Computed values

## diamond cubic Si, Al_{Si}–S_{Si} pair, charge 0, spin 1/2, about Cs symmetry, nucleus: Si with 1 S at 2.30 Å and 3 Si at 2.34 to 2.38 Å, 4.16 Å from the atom with the most spin, mean of 2 alike
r2SCAN on HSE06 geometries results
remark: the isotropic part lacks core polarization
Fermi-contact hyperfine coupling a for silicon-29: -7.65 MHz
²⁹Si anisotropic hyperfine parameter b (with A∥ = a + 2b): -4.21 MHz